Simulation summary

(010)-oriented RuUB4 surface (space group Cmmm), slab thickness = 4.7 Å; HSE06 hybrid DFT; workfunction 3.4 eV
In2GeSTe2 (space group I4mm), (110) surface, 11.8 Å film; MS0 (remark: doubtful); workfunction 4.2 eV
(110)-oriented ZnBa surface (space group Pm-3m), slab thickness = 5.6 Å; DFT (PBEsol); workfunction 2.5 eV
(110)-oriented Ag4PdCa5 surface (space group P4/mmm), slab thickness = 7.6 Å; HSE06 hybrid DFT; workfunction 2.9 eV
SrMg2InSn (space group I4mm), (100) surface, 11.7 Å film; AM05 (remark: doubtful: the k-mesh, or the interpolation on it, may be too coarse); workfunction 2.9 eV
ZrHfS2Te2 (space group P2/m), isolated sheet, N = 3 layers; optB88-vdW (remark: doubtful); workfunction 5.2 eV
(11-20)-oriented Hf2CSb surface (space group P6_3/mmc), slab thickness = 6.8 Å; DFT (PBEsol); workfunction 4.0 eV
(110)-oriented CoTa surface (space group Cmcm), slab thickness = 12.7 Å; vdW-DF2; workfunction 4.5 eV
(10-11)-oriented V7Ta6 surface (space group R-3m), slab thickness = 12.8 Å; DFT (PBEsol); workfunction 4.1 eV
(10-10)-oriented Au3Sc4Ge surface (space group R-3m), slab thickness = 6.8 Å; r2SCAN+SOC; workfunction 3.5 eV
LaPtAuAl2, (100) film, about 9 Å thick (on the ordered crystal's own axes), with Cd for the outermost Al; WC; workfunction 3.9 eV
(11-20)-oriented Zr4C2SbS surface (space group P-6m2), slab thickness = 8.5 Å; SG4; workfunction 3.5 eV
MoNbS2Se2, arsenic incorporated on the sulfur sublattice (next to 1 Mo and 2 Nb) in a sheet, sublattice concentration 1/12; HSE06 hybrid DFT (remark: doubtful); workfunction 5.6 eV
(001)-oriented IrCa2Sr surface (space group Cmcm), slab thickness = 13.8 Å; DFT (PBEsol); workfunction 2.8 eV
(010)-oriented Sn2Ni3CuAu surface (space group Cm), slab thickness = 5.9 Å; HSE06 hybrid DFT; workfunction 4.5 eV
(001)-oriented CuAu2 surface (space group I4/mmm), slab thickness = 11.0 Å; r2SCAN+SOC (remark: doubtful); workfunction 5.0 eV